Relaxed structures from a DFT study of these cases:
- the reaction Zr(CF3COO)2* + F* + CF3COOH(g) → Zr(CF3COO)3* + HF(g) at the added Zr atom (originally bonded to 6 F) on β-ZrF4(100) with one added ZrF4 unit
- the reaction Zr(CF3COO)3* + F* → ZrF(CF3COO)3(g) at the added Zr atom (originally bonded to 6 F) on β-ZrF4(100) with one added ZrF4 unit
- the reaction Zr* + 4 F* → ZrF4(g) at the added Zr atom (originally bonded to 6 F) on β-ZrF4(100) with one added ZrF4 unit
- the reaction Zr* + 4 F* + 3 CF3COOH(g) → ZrF(CF3COO)3(g) + 3 HF(g) at the added Zr atom (originally bonded to 6 F) on β-ZrF4(100) with one added ZrF4 unit
- the etch reaction ZrF4(s) + 3 CF3COOH(g) → ZrF(CF3COO)3(g) + 3 HF(g) of bulk ZrF4 (C2/c)
- the added Zr atom (originally bonded to 6 F) carrying 2 CF3COO (the surface has 2 F fewer) on β-ZrF4(100) with one added ZrF4 unit
- the added Zr atom (originally bonded to 6 F) carrying 3 CF3COO (the surface has 3 F fewer) on β-ZrF4(100) with one added ZrF4 unit

They can include metastable forms and reference structures, such as a clean host or a free molecule. Learned potentials proposed many of the starting structures, and made any amorphous part.

A slab (C6F138O6Zr33), relaxed in r2SCAN+rVV10 with the first 54 atoms held:
183
Lattice="12.5928 0 0 3.1541 12.1914 0 0 0 35" pbc="T T F"
F 8.293 0.229 6.013
F 3.203 1.425 6
F 3.574 6.325 6.014
F 11.076 7.521 6
F 10.513 4.226 6.604
F 6.764 6.041 6.618
F 5.794 10.322 6.604
F 14.638 12.137 6.617
F 1.495 4.386 6.896
F 9.369 10.482 6.896
F 5.878 0.895 7.079
F 13.751 6.991 7.079
F 4.005 3.724 7.285
F 11.879 9.819 7.285
Zr 4.113 1.719 7.613
Zr 2.83 5.574 7.57
Zr 11.987 7.815 7.613
Zr 10.704 11.67 7.57
F 10.845 2.102 8.087
F 6.126 8.197 8.088
F 8.74 5.354 8.188
F 4.021 11.45 8.188
F 11.486 5.972 8.32
F 6.767 12.068 8.32
F 4.787 5.819 8.4
F 12.66 11.915 8.4
Zr 11.532 0.152 8.48
Zr 10.416 4.125 8.471
Zr 6.812 6.248 8.48
Zr 5.697 10.221 8.471
F 7.436 0.999 9.049
F 2.662 2.151 9
F 2.717 7.094 9.049
F 10.536 8.247 9.001
F 0.376 1.393 9.327
F 5.309 2.244 9.284
F 8.855 3.015 9.265
F 12.305 3.808 9.312
F 6.688 4.335 9.289
F 8.249 7.488 9.327
F 13.182 8.34 9.285
F 4.135 9.111 9.265
F 7.586 9.904 9.312
F 14.561 10.431 9.289
F 2.225 4.56 9.396
F 10.1 10.656 9.396
F 10.72 0.757 10.428
Zr 7.088 2.545 10.386
Zr 1.327 2.974 10.4
F 10.132 5.055 10.414
F 6.001 6.853 10.428
Zr 2.369 8.641 10.386
Zr 9.201 9.069 10.4
F 5.413 11.15 10.414
F 6.204 0.966 11.441
F 11.025 9.443 11.414
F 1.834 1.192 11.451
F 8.641 1.625 11.486
F 3.087 3.349 11.504
F 8.04 4.027 11.466
F 13.397 4.648 11.55
F 14.061 7.064 11.456
F 9.715 7.302 11.458
F 3.917 7.738 11.509
F 3.316 10.146 11.464
F 8.682 10.732 11.542
F 12.286 2.457 11.56
F 5.622 3.498 11.554
F 7.551 8.558 11.552
F 13.511 9.568 11.573
Zr 9.383 5.383 12.336
F 7.493 6.17 12.299
Zr 4.667 11.487 12.349
F 12.223 0.1 12.357
Zr 10.607 1.464 12.366
F 10.302 3.484 12.369
Zr 5.886 7.557 12.363
F 5.575 9.588 12.408
F 5.09 5.7 12.798
F 11.391 5.683 12.797
F 6.672 11.804 12.755
F 12.999 11.773 12.783
F 10.596 11.335 13.03
F 4.617 1.794 13.14
Zr 12.151 9.912 13.132
Zr 4.303 3.811 13.184
F 2.685 5.17 13.165
Zr 13.403 5.986 13.181
F 12.454 7.883 13.232
Zr 8.689 12.096 13.158
F 10.391 9.014 13.81
F 2.226 7.391 13.924
F 1.5 0.634 13.983
F 6.895 1.24 14.043
F 9.288 1.791 13.971
F 13.081 4.019 14.03
F 8.647 4.31 14.008
F 9.345 6.711 13.96
F 4.63 7.933 14.044
F 7.132 7.887 14.02
F 8.336 10.226 14.038
F 3.874 10.416 14.044
F 11.797 1.868 14.075
F 2.665 2.803 14.055
F 6.235 3.632 14.07
F 14.021 9.742 14.123
F 4.847 0.268 15.12
Zr 0.966 2.303 15.149
Zr 7.845 2.739 15.149
F 4.16 4.549 15.119
Zr 8.858 8.408 15.085
Zr 3.089 8.816 15.138
F 11.91 10.755 15.104
F 12.859 6.218 15.151
F 10.84 7.651 15.758
F 7.257 9.186 16.126
F 12.718 0.679 16.193
F 8.263 0.907 16.214
F 9.61 3.112 16.16
F 1.891 3.861 16.25
F 3.558 7.007 16.211
F 13.989 8.218 16.215
F 9.744 9.933 16.223
F 2.584 1.415 16.274
F 6.11 2.293 16.306
F 7.488 4.385 16.396
F 8.42 6.924 16.445
F 4.711 9.333 16.359
F 15.046 10.403 16.44
F 12.162 3.074 16.507
Zr 4.516 1.171 17.039
Zr 11.185 11.178 17.015
Zr 3.342 5.124 17.066
Zr 12.358 7.231 17.064
F 5.404 5.431 17.201
F 12.161 9.378 17.222
F 6.867 11.457 17.206
F 11.496 5.42 17.316
F 6.276 -0.001 17.385
F 4.028 3.157 17.417
F 14.057 6.002 17.406
F 13.072 11.778 17.623
F 6.325 7.569 17.892
Zr 15.199 11.791 17.908
Zr 10.719 3.467 18.009
Zr 7.33 5.772 17.958
Zr 6.137 9.653 17.95
F 4.536 11.386 18.084
F 9.213 4.91 18.222
F 10.547 7.699 18.164
F 8.218 9.261 18.384
F 11.75 1.493 18.477
F 9.326 2.335 18.672
F 10.54 10.433 18.805
F 4.48 1.081 18.926
F 3.428 5.26 18.937
O 13.047 7.671 19.048
F 4.693 9.023 19.02
F 6.744 4.721 19.399
F 8.247 7.029 19.396
F 14.779 10.806 19.466
F 11.67 3.937 19.568
Zr 9.65 8.577 19.773
O 6.607 10.63 19.829
C 12.769 8.289 20.102
O 11.69 8.841 20.412
O 10.486 6.553 20.555
C 7.543 10.827 20.629
F 2.478 8.105 20.687
O 8.605 10.169 20.757
C 13.866 8.301 21.196
F 3.146 0.52 21.397
C 9.904 6.782 21.633
F 5.296 0.555 21.678
C 7.369 11.971 21.66
O 9.28 7.875 21.807
F 13.849 9.439 21.881
F 13.579 7.293 22.039
F 9.209 4.652 22.308
C 9.912 5.709 22.736
F 7.22 11.419 22.872
F 11.163 5.319 22.981
F 9.368 6.161 23.86

A slab (C6F138O6Zr33), relaxed in r2SCAN+rVV10 with the first 54 atoms held:
183
Lattice="12.5928 0 0 3.1541 12.1914 0 0 0 35" pbc="T T F"
F 8.293 0.229 6.013
F 3.203 1.425 6
F 3.574 6.325 6.014
F 11.076 7.521 6
F 10.513 4.226 6.604
F 6.764 6.041 6.618
F 5.794 10.322 6.604
F 14.638 12.137 6.617
F 1.495 4.386 6.896
F 9.369 10.482 6.896
F 5.878 0.895 7.079
F 13.751 6.991 7.079
F 4.005 3.724 7.285
F 11.879 9.819 7.285
Zr 4.113 1.719 7.613
Zr 2.83 5.574 7.57
Zr 11.987 7.815 7.613
Zr 10.704 11.67 7.57
F 10.845 2.102 8.087
F 6.126 8.197 8.088
F 8.74 5.354 8.188
F 4.021 11.45 8.188
F 11.486 5.972 8.32
F 6.767 12.068 8.32
F 4.787 5.819 8.4
F 12.66 11.915 8.4
Zr 11.532 0.152 8.48
Zr 10.416 4.125 8.471
Zr 6.812 6.248 8.48
Zr 5.697 10.221 8.471
F 7.436 0.999 9.049
F 2.662 2.151 9
F 2.717 7.094 9.049
F 10.536 8.247 9.001
F 0.376 1.393 9.327
F 5.309 2.244 9.284
F 8.855 3.015 9.265
F 12.305 3.808 9.312
F 6.688 4.335 9.289
F 8.249 7.488 9.327
F 13.182 8.34 9.285
F 4.135 9.111 9.265
F 7.586 9.904 9.312
F 14.561 10.431 9.289
F 2.225 4.56 9.396
F 10.1 10.656 9.396
F 10.72 0.757 10.428
Zr 7.088 2.545 10.386
Zr 1.327 2.974 10.4
F 10.132 5.055 10.414
F 6.001 6.853 10.428
Zr 2.369 8.641 10.386
Zr 9.201 9.069 10.4
F 5.413 11.15 10.414
F 6.201 0.965 11.438
F 11.019 9.437 11.421
F 1.835 1.192 11.454
F 8.64 1.623 11.485
F 3.088 3.351 11.504
F 5.62 3.497 11.55
F 8.039 4.027 11.467
F 14.065 7.063 11.458
F 9.714 7.3 11.454
F 3.918 7.739 11.508
F 3.316 10.146 11.465
F 8.676 10.733 11.538
F 12.286 2.457 11.558
F 13.401 4.645 11.556
F 7.55 8.557 11.551
F 13.513 9.568 11.574
Zr 9.383 5.386 12.336
F 7.491 6.17 12.3
F 12.225 0.099 12.359
Zr 10.608 1.464 12.363
F 10.301 3.484 12.366
Zr 5.886 7.557 12.364
F 5.576 9.589 12.41
Zr 4.667 11.485 12.351
F 5.088 5.701 12.797
F 11.391 5.682 12.795
F 6.673 11.803 12.757
F 13.001 11.773 12.777
F 10.594 11.331 13.015
F 4.62 1.793 13.145
Zr 12.153 9.914 13.134
Zr 4.305 3.812 13.182
F 2.686 5.171 13.178
Zr 13.401 5.989 13.188
F 12.454 7.884 13.223
Zr 8.691 12.094 13.153
F 10.412 9.019 13.847
F 2.221 7.395 13.926
F 1.503 0.63 13.986
F 6.903 1.235 14.034
F 9.292 1.79 13.967
F 2.663 2.802 14.045
F 13.081 4.025 14.037
F 8.652 4.319 14.009
F 9.348 6.727 13.951
F 4.628 7.933 14.046
F 7.129 7.89 14.018
F 8.339 10.218 14.035
F 11.802 1.872 14.071
F 6.244 3.629 14.053
F 14.015 9.741 14.139
F 3.877 10.411 14.053
F 4.861 0.258 15.117
Zr 0.973 2.303 15.14
Zr 7.846 2.74 15.138
F 4.175 4.536 15.123
Zr 8.851 8.411 15.095
Zr 3.089 8.81 15.149
F 11.91 10.791 15.088
F 12.837 6.233 15.154
F 10.792 7.634 15.812
F 9.614 3.117 16.141
F 7.239 9.163 16.14
F 12.715 0.687 16.189
F 8.265 0.919 16.216
F 1.899 3.858 16.245
F 3.554 6.989 16.198
F 14.005 8.202 16.236
F 9.744 9.946 16.228
F 2.591 1.416 16.269
F 6.109 2.278 16.288
F 7.45 4.374 16.383
F 8.385 6.902 16.421
F 4.708 9.295 16.397
F 12.168 3.086 16.496
F 15.065 10.399 16.452
Zr 4.523 1.166 17.03
Zr 11.201 11.186 17.006
Zr 3.343 5.12 17.071
Zr 12.346 7.237 17.091
F 5.402 5.483 17.22
F 12.178 9.382 17.166
F 6.874 11.456 17.184
F 4.046 3.159 17.404
F 11.475 5.429 17.352
F 14.048 5.992 17.415
F 9.44 12.182 17.404
F 13.103 11.783 17.599
Zr 15.213 11.8 17.913
Zr 10.728 3.419 17.995
Zr 7.349 5.76 17.958
F 6.395 7.584 18.047
Zr 6.127 9.671 17.981
F 4.553 11.39 18.065
F 9.171 4.765 18.184
F 10.595 7.755 18.255
F 8.217 9.302 18.349
F 11.841 1.515 18.494
F 9.385 2.204 18.618
F 10.646 10.43 18.812
F 4.497 1.105 18.921
F 3.412 5.231 18.943
O 13.047 7.679 19.067
F 4.704 9.074 19.083
F 8.56 6.897 19.251
F 6.743 4.793 19.449
F 14.802 10.863 19.497
F 11.556 3.986 19.598
Zr 9.533 8.696 19.789
O 6.678 10.761 19.782
C 12.705 8.211 20.152
O 11.577 8.62 20.501
C 7.624 11.048 20.539
O 8.771 10.524 20.604
F 2.426 8.182 20.717
O 7.458 8.316 20.977
C 13.81 8.311 21.238
F 3.091 0.616 21.37
C 7.358 12.129 21.615
F 5.225 0.783 21.71
O 9.443 7.764 21.721
C 8.17 7.776 21.836
F 13.725 9.471 21.885
F 13.603 7.317 22.114
F 7.487 5.735 22.743
F 7.221 11.494 22.793
C 7.548 7.041 23.036
F 6.32 7.485 23.279
F 8.294 7.2 24.128

A slab (C6F138O6Zr33), relaxed in r2SCAN+rVV10 with the first 54 atoms held:
183
Lattice="12.5928 0 0 3.1541 12.1914 0 0 0 35" pbc="T T F"
F 8.293 0.229 6.013
F 3.203 1.425 6
F 3.574 6.325 6.014
F 11.076 7.521 6
F 10.513 4.226 6.604
F 6.764 6.041 6.618
F 5.794 10.322 6.604
F 14.638 12.137 6.617
F 1.495 4.386 6.896
F 9.369 10.482 6.896
F 5.878 0.895 7.079
F 13.751 6.991 7.079
F 4.005 3.724 7.285
F 11.879 9.819 7.285
Zr 4.113 1.719 7.613
Zr 2.83 5.574 7.57
Zr 11.987 7.815 7.613
Zr 10.704 11.67 7.57
F 10.845 2.102 8.087
F 6.126 8.197 8.088
F 8.74 5.354 8.188
F 4.021 11.45 8.188
F 11.486 5.972 8.32
F 6.767 12.068 8.32
F 4.787 5.819 8.4
F 12.66 11.915 8.4
Zr 11.532 0.152 8.48
Zr 10.416 4.125 8.471
Zr 6.812 6.248 8.48
Zr 5.697 10.221 8.471
F 7.436 0.999 9.049
F 2.662 2.151 9
F 2.717 7.094 9.049
F 10.536 8.247 9.001
F 0.376 1.393 9.327
F 5.309 2.244 9.284
F 8.855 3.015 9.265
F 12.305 3.808 9.312
F 6.688 4.335 9.289
F 8.249 7.488 9.327
F 13.182 8.34 9.285
F 4.135 9.111 9.265
F 7.586 9.904 9.312
F 14.561 10.431 9.289
F 2.225 4.56 9.396
F 10.1 10.656 9.396
F 10.72 0.757 10.428
Zr 7.088 2.545 10.386
Zr 1.327 2.974 10.4
F 10.132 5.055 10.414
F 6.001 6.853 10.428
Zr 2.369 8.641 10.386
Zr 9.201 9.069 10.4
F 5.413 11.15 10.414
F 6.2 0.966 11.438
F 11.02 9.437 11.421
F 1.834 1.192 11.453
F 8.64 1.623 11.485
F 3.088 3.351 11.505
F 8.039 4.026 11.467
F 14.065 7.063 11.458
F 9.715 7.301 11.454
F 3.918 7.739 11.508
F 3.316 10.146 11.466
F 8.677 10.733 11.538
F 12.286 2.458 11.558
F 5.62 3.497 11.55
F 13.401 4.646 11.555
F 7.55 8.558 11.552
F 13.513 9.568 11.575
Zr 9.383 5.386 12.336
F 7.492 6.17 12.299
F 12.225 0.1 12.359
Zr 10.608 1.465 12.363
F 10.301 3.484 12.367
Zr 5.886 7.557 12.364
F 5.576 9.589 12.411
Zr 4.667 11.485 12.351
F 5.089 5.7 12.796
F 11.39 5.682 12.796
F 6.673 11.804 12.757
F 13.001 11.773 12.778
F 10.594 11.331 13.016
F 4.62 1.794 13.147
Zr 12.153 9.914 13.134
Zr 4.305 3.813 13.182
F 2.686 5.172 13.177
Zr 13.401 5.989 13.187
F 12.453 7.883 13.223
Zr 8.691 12.094 13.153
F 10.412 9.019 13.846
F 2.221 7.394 13.927
F 1.503 0.629 13.985
F 6.904 1.237 14.032
F 9.293 1.791 13.968
F 2.663 2.802 14.045
F 13.082 4.027 14.037
F 8.652 4.319 14.01
F 9.347 6.727 13.951
F 4.627 7.932 14.045
F 7.128 7.888 14.018
F 8.337 10.217 14.034
F 11.803 1.873 14.07
F 6.243 3.63 14.055
F 14.014 9.741 14.14
F 3.875 10.411 14.053
F 4.866 0.257 15.117
Zr 0.973 2.303 15.141
Zr 7.846 2.74 15.139
F 4.174 4.538 15.123
Zr 8.85 8.411 15.094
Zr 3.088 8.809 15.149
F 11.909 10.791 15.09
F 12.835 6.233 15.153
F 10.79 7.635 15.81
F 9.614 3.116 16.143
F 7.237 9.162 16.138
F 12.714 0.687 16.188
F 8.265 0.917 16.216
F 1.9 3.857 16.246
F 3.556 6.991 16.2
F 14.004 8.202 16.235
F 9.743 9.946 16.228
F 2.592 1.415 16.268
F 6.112 2.277 16.289
F 7.451 4.375 16.386
F 8.386 6.904 16.424
F 4.709 9.297 16.391
F 12.169 3.087 16.494
F 15.064 10.397 16.455
Zr 4.524 1.166 17.031
Zr 11.2 11.185 17.007
Zr 3.343 5.121 17.071
Zr 12.344 7.236 17.088
F 5.403 5.482 17.225
F 12.178 9.381 17.167
F 6.875 11.456 17.18
F 11.474 5.428 17.349
F 4.047 3.158 17.403
F 14.049 5.991 17.413
F 9.441 12.181 17.409
F 13.101 11.782 17.603
Zr 15.213 11.802 17.912
Zr 10.729 3.419 17.995
Zr 7.351 5.761 17.96
Zr 6.125 9.671 17.977
F 6.399 7.584 18.052
F 4.553 11.392 18.059
F 9.174 4.768 18.185
F 10.591 7.756 18.251
F 8.217 9.303 18.345
F 11.84 1.518 18.491
F 9.385 2.208 18.621
F 10.647 10.425 18.815
F 4.497 1.106 18.922
F 3.41 5.227 18.944
O 13.042 7.672 19.064
F 4.697 9.073 19.072
F 8.563 6.895 19.264
F 6.75 4.793 19.453
F 14.806 10.876 19.503
F 11.559 3.988 19.595
Zr 9.528 8.697 19.786
O 6.669 10.767 19.771
C 12.701 8.199 20.152
O 11.571 8.597 20.507
C 7.613 11.051 20.532
O 8.76 10.529 20.597
F 2.426 8.205 20.696
O 7.421 8.331 20.953
C 13.813 8.304 21.23
F 3.08 0.617 21.367
C 7.341 12.122 21.616
F 5.211 0.769 21.733
O 9.404 7.842 21.747
C 8.13 7.867 21.856
F 13.712 9.452 21.894
F 13.634 7.293 22.092
F 7.186 11.472 22.784
F 6.198 7.233 23.061
C 7.517 7.327 23.16
F 8.021 6.125 23.443
F 7.819 8.164 24.161

A slab (C6F138O6Zr33), relaxed in r2SCAN+rVV10 with the first 54 atoms held:
183
Lattice="12.5928 0 0 3.1541 12.1914 0 0 0 35" pbc="T T F"
F 8.293 0.229 6.013
F 3.203 1.425 6
F 3.574 6.325 6.014
F 11.076 7.521 6
F 10.513 4.226 6.604
F 6.764 6.041 6.618
F 5.794 10.322 6.604
F 14.638 12.137 6.617
F 1.495 4.386 6.896
F 9.369 10.482 6.896
F 5.878 0.895 7.079
F 13.751 6.991 7.079
F 4.005 3.724 7.285
F 11.879 9.819 7.285
Zr 4.113 1.719 7.613
Zr 2.83 5.574 7.57
Zr 11.987 7.815 7.613
Zr 10.704 11.67 7.57
F 10.845 2.102 8.087
F 6.126 8.197 8.088
F 8.74 5.354 8.188
F 4.021 11.45 8.188
F 11.486 5.972 8.32
F 6.767 12.068 8.32
F 4.787 5.819 8.4
F 12.66 11.915 8.4
Zr 11.532 0.152 8.48
Zr 10.416 4.125 8.471
Zr 6.812 6.248 8.48
Zr 5.697 10.221 8.471
F 7.436 0.999 9.049
F 2.662 2.151 9
F 2.717 7.094 9.049
F 10.536 8.247 9.001
F 0.376 1.393 9.327
F 5.309 2.244 9.284
F 8.855 3.015 9.265
F 12.305 3.808 9.312
F 6.688 4.335 9.289
F 8.249 7.488 9.327
F 13.182 8.34 9.285
F 4.135 9.111 9.265
F 7.586 9.904 9.312
F 14.561 10.431 9.289
F 2.225 4.56 9.396
F 10.1 10.656 9.396
F 10.72 0.757 10.428
Zr 7.088 2.545 10.386
Zr 1.327 2.974 10.4
F 10.132 5.055 10.414
F 6.001 6.853 10.428
Zr 2.369 8.641 10.386
Zr 9.201 9.069 10.4
F 5.413 11.15 10.414
F 6.201 0.966 11.438
F 11.02 9.438 11.421
F 1.834 1.192 11.454
F 8.64 1.623 11.486
F 3.087 3.351 11.505
F 8.039 4.026 11.467
F 14.065 7.063 11.458
F 9.714 7.301 11.455
F 3.918 7.739 11.508
F 3.316 10.146 11.465
F 8.677 10.733 11.538
F 12.286 2.458 11.558
F 5.62 3.497 11.551
F 13.4 4.646 11.555
F 7.55 8.558 11.552
F 13.512 9.568 11.575
Zr 9.383 5.386 12.336
F 7.492 6.17 12.298
F 12.225 0.1 12.359
Zr 10.608 1.464 12.363
F 10.301 3.484 12.367
Zr 5.886 7.557 12.364
F 5.576 9.589 12.411
Zr 4.667 11.485 12.351
F 5.088 5.7 12.796
F 11.39 5.682 12.797
F 6.673 11.804 12.757
F 13.001 11.773 12.778
F 10.594 11.332 13.017
F 4.62 1.794 13.145
Zr 12.153 9.914 13.134
Zr 4.305 3.813 13.183
F 2.686 5.171 13.177
Zr 13.401 5.989 13.187
F 12.453 7.883 13.223
Zr 8.692 12.094 13.153
F 10.41 9.019 13.845
F 2.22 7.394 13.927
F 1.504 0.629 13.986
F 6.905 1.238 14.031
F 9.293 1.791 13.969
F 2.665 2.802 14.047
F 13.084 4.026 14.036
F 8.651 4.318 14.01
F 9.346 6.726 13.952
F 4.626 7.932 14.045
F 7.128 7.887 14.018
F 8.337 10.218 14.035
F 11.804 1.873 14.07
F 6.242 3.631 14.057
F 14.014 9.74 14.139
F 3.875 10.412 14.053
F 4.867 0.259 15.117
Zr 0.974 2.303 15.141
Zr 7.846 2.741 15.14
F 4.174 4.54 15.123
Zr 8.85 8.411 15.094
Zr 3.087 8.809 15.148
F 11.909 10.789 15.09
F 12.834 6.232 15.153
F 10.792 7.636 15.808
F 9.613 3.116 16.143
F 7.236 9.161 16.136
F 12.714 0.687 16.187
F 8.265 0.916 16.216
F 1.901 3.856 16.247
F 3.555 6.991 16.201
F 14.002 8.201 16.233
F 9.743 9.946 16.228
F 2.592 1.416 16.27
F 6.113 2.276 16.291
F 7.452 4.375 16.388
F 8.388 6.905 16.427
F 4.71 9.297 16.39
F 12.169 3.088 16.492
F 15.064 10.395 16.456
Zr 4.524 1.166 17.031
Zr 11.2 11.184 17.007
Zr 3.343 5.121 17.072
Zr 12.342 7.236 17.088
F 5.403 5.484 17.227
F 12.178 9.382 17.167
F 6.876 11.457 17.176
F 11.471 5.429 17.347
F 4.049 3.159 17.403
F 14.048 5.991 17.412
F 9.441 12.18 17.411
F 13.102 11.781 17.602
Zr 15.213 11.801 17.912
Zr 10.731 3.419 17.993
Zr 7.353 5.761 17.963
Zr 6.124 9.671 17.974
F 6.401 7.584 18.053
F 4.554 11.391 18.056
F 9.175 4.768 18.188
F 10.587 7.758 18.25
F 8.217 9.304 18.341
F 11.84 1.518 18.488
F 9.387 2.209 18.623
F 10.651 10.424 18.817
F 4.497 1.107 18.923
F 3.408 5.227 18.944
O 13.038 7.669 19.065
F 4.696 9.073 19.07
F 8.564 6.894 19.274
F 6.748 4.793 19.454
F 14.809 10.884 19.509
F 11.578 3.982 19.587
Zr 9.524 8.701 19.786
O 6.667 10.773 19.765
C 12.695 8.191 20.154
O 11.564 8.584 20.511
C 7.611 11.056 20.527
O 8.76 10.54 20.588
F 2.421 8.207 20.695
O 7.413 8.352 20.938
C 13.808 8.297 21.231
F 3.073 0.612 21.377
C 7.332 12.113 21.622
F 5.202 0.756 21.756
O 9.386 7.883 21.765
C 8.111 7.909 21.859
F 13.702 9.44 21.902
F 13.636 7.279 22.089
F 7.17 11.446 22.781
F 7.699 6.038 23.213
C 7.482 7.356 23.15
F 6.175 7.581 23.176
F 8.045 7.933 24.215

A slab (C6F138O6Zr33), relaxed in r2SCAN+rVV10 with the first 54 atoms held:
183
Lattice="12.5928 0 0 3.1541 12.1914 0 0 0 35" pbc="T T F"
F 8.293 0.229 6.013
F 3.203 1.425 6
F 3.574 6.325 6.014
F 11.076 7.521 6
F 10.513 4.226 6.604
F 6.764 6.041 6.618
F 5.794 10.322 6.604
F 14.638 12.137 6.617
F 1.495 4.386 6.896
F 9.369 10.482 6.896
F 5.878 0.895 7.079
F 13.751 6.991 7.079
F 4.005 3.724 7.285
F 11.879 9.819 7.285
Zr 4.113 1.719 7.613
Zr 2.83 5.574 7.57
Zr 11.987 7.815 7.613
Zr 10.704 11.67 7.57
F 10.845 2.102 8.087
F 6.126 8.197 8.088
F 8.74 5.354 8.188
F 4.021 11.45 8.188
F 11.486 5.972 8.32
F 6.767 12.068 8.32
F 4.787 5.819 8.4
F 12.66 11.915 8.4
Zr 11.532 0.152 8.48
Zr 10.416 4.125 8.471
Zr 6.812 6.248 8.48
Zr 5.697 10.221 8.471
F 7.436 0.999 9.049
F 2.662 2.151 9
F 2.717 7.094 9.049
F 10.536 8.247 9.001
F 0.376 1.393 9.327
F 5.309 2.244 9.284
F 8.855 3.015 9.265
F 12.305 3.808 9.312
F 6.688 4.335 9.289
F 8.249 7.488 9.327
F 13.182 8.34 9.285
F 4.135 9.111 9.265
F 7.586 9.904 9.312
F 14.561 10.431 9.289
F 2.225 4.56 9.396
F 10.1 10.656 9.396
F 10.72 0.757 10.428
Zr 7.088 2.545 10.386
Zr 1.327 2.974 10.4
F 10.132 5.055 10.414
F 6.001 6.853 10.428
Zr 2.369 8.641 10.386
Zr 9.201 9.069 10.4
F 5.413 11.15 10.414
F 6.202 0.963 11.446
F 1.815 1.187 11.447
F 11.023 9.478 11.401
F 8.641 1.639 11.484
F 3.093 3.322 11.488
F 8.033 4.049 11.461
F 13.382 4.641 11.546
F 14.072 7.066 11.467
F 9.717 7.3 11.454
F 3.925 7.741 11.512
F 13.501 9.573 11.539
F 3.313 10.143 11.476
F 8.7 10.746 11.529
F 12.281 2.452 11.561
F 5.623 3.491 11.556
F 7.563 8.555 11.575
Zr 9.385 5.39 12.344
F 7.494 6.189 12.347
Zr 4.663 11.483 12.348
F 12.211 0.087 12.384
Zr 10.606 1.464 12.363
F 10.302 3.489 12.377
Zr 5.892 7.558 12.371
F 5.58 9.582 12.399
F 6.665 11.821 12.717
F 12.97 11.774 12.742
F 5.087 5.7 12.776
F 11.39 5.698 12.775
F 2.679 5.156 13.094
Zr 12.165 9.909 13.129
F 10.571 11.308 13.143
F 4.596 1.792 13.152
Zr 4.296 3.815 13.168
Zr 13.395 5.98 13.182
F 12.491 7.896 13.225
Zr 8.673 12.084 13.163
F 10.381 8.947 13.712
F 8.193 10.154 13.922
F 1.513 0.648 13.968
F 6.866 1.291 13.967
F 9.288 1.779 13.963
F 8.637 4.301 14.005
F 9.365 6.716 13.982
F 2.231 7.303 13.983
F 4.615 7.91 14.037
F 14.165 9.714 13.991
F 11.805 1.876 14.072
F 2.659 2.825 14.058
F 6.2 3.664 14.084
F 13.086 4.043 14.051
F 7.095 7.901 14.107
F 3.966 10.418 14.083
Zr 8.876 8.479 15.045
F 4.83 0.22 15.125
Zr 0.974 2.295 15.138
Zr 7.82 2.723 15.121
F 4.108 4.615 15.091
F 12.748 6.273 15.125
Zr 3.08 8.803 15.108
F 12.124 10.601 15.089
F 9.797 10.32 15.713
F 10.749 7.865 15.922
F 8.157 0.846 16.109
F 0.171 0.646 16.179
F 9.57 3.052 16.167
F 13.909 8.255 16.151
F 2.599 1.409 16.26
F 6.091 2.281 16.282
F 1.874 3.844 16.272
F 3.518 7.051 16.272
F 4.8 9.261 16.35
F 7.463 4.366 16.373
F 8.382 6.919 16.364
F 7.546 9.264 16.41
F 15.157 10.325 16.449
F 12.145 3.031 16.475
Zr 3.326 5.125 17.048
Zr 11.162 11.157 16.992
Zr 4.517 1.17 17.06
F 11.464 5.396 17.137
Zr 12.351 7.234 17.094
F 5.389 5.443 17.159
F 13.202 11.859 17.193
F 6.798 11.479 17.341
F 4.042 3.179 17.383
F 14.022 5.995 17.371
F 12.184 9.417 17.376
F 9.36 12.182 17.432
Zr 7.32 5.809 17.867
F 6.243 7.605 17.857
Zr 15.125 11.82 17.854
Zr 10.721 3.495 17.964
Zr 6.043 9.668 17.96
F 9.869 9.744 18.003
F 4.462 11.259 18.12
F 9.19 4.91 18.168
F 10.724 7.387 18.426
F 11.793 1.517 18.481
F 9.386 2.355 18.706
F 4.389 1.152 18.944
F 3.414 5.282 18.917
O 13.215 7.725 19.023
O 11.34 11.672 19.031
F 8.324 7.156 19.139
F 7.683 9.589 19.195
F 6.766 4.894 19.412
F 14.574 10.813 19.364
F 11.7 4.076 19.473
F 5.005 9.208 19.467
Zr 9.649 8.658 19.715
C 12.832 8.369 20.026
C 10.57 11.663 20.035
F 6.995 1.79 20.055
O 11.727 8.93 20.222
O 9.854 10.73 20.434
C 7.4 0.794 20.846
F 2.488 8.283 20.806
O 10.148 6.933 21.103
C 13.83 8.435 21.209
F 8.637 1.057 21.277
O 8.722 8.495 21.674
F 6.588 0.713 21.889
C 9.321 7.4 21.917
F 13.712 9.583 21.87
F 13.518 7.431 22.046
F 7.792 6.022 23.029
C 8.969 6.634 23.205
F 9.893 5.721 23.48
F 8.866 7.475 24.233
